Q: What does G0W0 from HSE06 with spin-orbit coupling give for Tl2SnSe5 (space group I4/mcm)?
A: The E_inv (G0W0, negative for inverted bands) is 1.17 eV and the G₀W₀ margin of the topological class is 1.17 eV.

Task: estimate the G0W0 from HSE06 with spin-orbit coupling result for PdSe (space group P42/m, No. 84).
Answer: E_inv (G0W0, negative for inverted bands) 0.86 eV and G₀W₀ margin of the topological class 0.86 eV